Simulation summary

| Compound | Symmetry | Method | Density [g/cm³] | Energy relative to competing phases [meV atom⁻¹] | Cohesive energy per atom [eV/atom] | lab value |
|---|---|---|---|---|---|---|
| Sb2S3 | R-3m | r2SCAN+rVV10 | 4.63 | 76 | 3.21 | Sb2S3 (Pnma): cohesive energy 3.12 eV per atom (heats of formation); Sb2S3 (orthorhombic, Pnma): density 4.6 g/cm³ |
| Br4KNa2Tl | Imma | r2SCAN | 3.93 | 39 | 2.91 | - |